- Y$_2$Au (Pnma), (010) surface, d$_{slab}$ = 14.7 Å: PBEsol surface formation energy 1.20 J/m2
- Rb$_3$Na$_2$AuSb$_2$ (R$\bar{3}$m): HISS calculated band gap 1.58 eV
- Sc$_6$Ir$_5$Pt (Cmmm), neutral Sc-on-Ir antisite (ScIr) (site 3 of 3), calculated in a cell of 36 atoms: HSE06 electronic DOS in a window of about ±0.4 eV centered on the Fermi energy 0.279 states/eV per atom
- MnCoSn4, (100) film, about 10 Å thick: PBEsol a 5.322 angstrom, unit cell dimension b 6.431 angstrom, nearest-neighbor distance averaged over all atoms 2.612 angstrom, height difference Δz between the highest and lowest atoms 8.699 angstrom
- ordered Hf$_{0.5}$Ti$_{0.5}$Si (C2): SevenNet-0 (machine-learned potential) isotropic shear modulus μ (Hill approximation) 60.31 GPa, Young's modulus (Voigt–Reuss–Hill average) 158.7 GPa, alloy formation enthalpy from the Cmcm parent compounds TiSi and HfSi 21.87 meV atom⁻¹, ν (Hill average) 0.316, longitudinal sound speed in the polycrystalline material 5.552 km s⁻¹, transverse sound velocity v$_t$ of the polycrystalline aggregate 2.880 km s⁻¹
- BaGa$_2$Si$_2$ (Cmcm), neutral interstitial O atom (O$_{\mathrm{i}}$), calculated in a cell of 30 atoms: r2SCAN maximum change in position of a host atom 0.349 angstrom
- YMnSiN (P4/nmm), (100) surface, d$_{slab}$ = 5.4 Å: r2SCAN work function 3.65 eV
- TaV$_2$Co$_5$ (I4/mmm), (100) surface, d$_{slab}$ = 9.0 Å: PBEsol nearest-neighbor distance averaged over all atoms 2.388 angstrom, z$_{max}$ − z$_{min}$ of the slab's atomic positions 7.258 angstrom, minimum nearest-neighbour distance 2.301 angstrom
- Sn3SiGe4 (Amm2), neutral Si-on-Ge antisite (site 2 of 3), 32-atom cell, from the pure elements: SevenNet-0 (machine-learned potential) E$_f$ 0.13 eV
- Sc$_4$In$_2$Al$_2$ON$_7$ (Cm), close dopant pair: PET-OMat-S (machine-learned potential) pairwise interaction energy ΔE$_{int}$ (positive = repulsive) 0.612 eV
- Cd$_2$HgS$_2$Te (I$\bar{4}$m2), (100) surface, d$_{slab}$ = 8.6 Å: HSE06 conduction band minimum below the vacuum level 4.18 eV
- AsSeS (P1): HSE06+D3(BJ) calculated largest energy gap near the Fermi level 1.987 eV, calculated HOMO-LUMO gap 1.987 eV
- Sn$_2$GeSe$_6$ (C2/m), 2D sheet, 2 layers thick: r2SCAN conduction band minimum below the vacuum level 5.53 eV
- Nb8BC3 (C2/m): r2SCAN electronic DOS in a window of about ±0.4 eV centered on the Fermi energy 0.511 states/eV per atom, alloy formation enthalpy from the Pnnm parent compounds Nb$_2$C and Nb$_2$B -6.087 meV atom⁻¹
- La2Pt4AlSi3 (C222), neutral Al interstitial, 30-atom cell: r2SCAN maximum change in position of a host atom 0.932 angstrom
- Ti3VO8 (Immm), (001) surface, 9.7 Å film: r2SCAN magnetic moment per atom 0.08 μB/atom
- BaCaTiSe$_4$ (P2$_1$/m): PBEsol volume 28.0 Å^3/atom
- Co$_2$Pt$_7$ (Fmmm): MEAM (force field) isotropic shear modulus μ (Hill approximation) 72.72 GPa, Young's modulus (Voigt–Reuss–Hill average) 199.6 GPa, ν (Hill average) 0.372, longitudinal sound speed in the polycrystalline material 4.335 km s⁻¹, transverse sound velocity v$_t$ of the polycrystalline aggregate 1.956 km s⁻¹, Debye temperature from elastic constants 269.9 K
- Mg$_3$Cd$_3$S$_5$Se (Pm), Mg-site Bi (BiMg) (site 3 of 3), 1 in every 6 substituted: M05 (remark: doubtful: the moment doesn't fit the electron count, so bands are partly filled on this k-mesh) calculated largest energy gap near the Fermi level 1.588 eV, calculated HOMO-LUMO gap 0.000 eV, total spin moment per cell 0.750 μ_B, largest atomic spin magnetic moment 0.193 μ_B
- MgCrF$_6$ (P312), (11$\bar{2}$0) surface, d$_{slab}$ = 7.2 Å: PET-OMat-S (machine-learned potential) surface formation energy 0.82 J/m2
- Heusler ZrAu$_2$In (Fm$\bar{3}$m), neutral vacancy on the Au sublattice (VAu), calculated in a cell of 32 atoms: HSE12s electronic DOS in a window of about ±0.4 eV centered on the Fermi energy 0.273 states/eV per atom
- ZrTi$_3$Sb$_2$P$_2$ (P3m1): r2SCAN electronic DOS in a window of about ±0.4 eV centered on the Fermi energy 0.415 states/eV per atom
- PtTe$_5$ (Cmmm), Pt-site Sb (SbPt), 1 in every 6 substituted: PET-OMat-S (machine-learned potential) substitution energy 0.99 eV
- Fe3Al2B2 (Cmmm), (110) surface, 5.7 Å film: optB88-vdW electronic DOS in a window of about ±0.2 eV centered on the Fermi energy 0.691 states/eV per atom, spin polarization P close to the Fermi level -29.21 %, largest atomic spin magnetic moment 1.956 μ_B
- Y$_8$PTe$_4$Se$_3$ (R$\bar{3}$m), neutral vacancy on the Y sublattice (VY) (next to 3 Se and 3 Te), calculated in a cell of 32 atoms: optPBE-vdW electronic DOS in a window of about ±0.4 eV centered on the Fermi energy 0.422 states/eV per atom
- In$_5$Ga$_3$NAs$_7$ (R3): r2SCAN alloy formation enthalpy from the R3 parent compounds Ga$_8$NAs$_7$ and In$_8$NAs$_7$ 53.35 meV atom⁻¹
- V$_2$NbMoTe$_8$ (Pmm2), vanadium-site Mn (Mn$_{\mathrm{V}}$) (site 1 of 2), 1 in every 4 substituted: PBEsol+DMFT max. long-lived d moment (PM state) 2.506 μ_B, largest instantaneous d-shell magnetic moment 2.988 μ_B
- BaPdGe (P2$_1$3), (110) surface, d$_{slab}$ = 14.3 Å: PET-OMat-S (machine-learned potential) surface formation energy 0.60 J/m2
- Sn$_8$As$_6$SeS (Immm): r2SCAN mean interatomic distance between selenium and its 6 nearest neighbouring atoms 2.945 angstrom
- LaRhAl$_4$Si$_2$ (P4/mmm), Al-site Sn (SnAl), 1 in every 16 substituted: r2SCAN electronic DOS in a window of about ±0.4 eV centered on the Fermi energy 0.280 states/eV per atom
- Ag3SiTe4 (Pmn21), (010) surface, 7.6 Å film: PBEsol work function 5.15 eV
- PbSnO3 (R-3c): r2SCAN a 5.776 angstrom, unit-cell parameter c 14.01 angstrom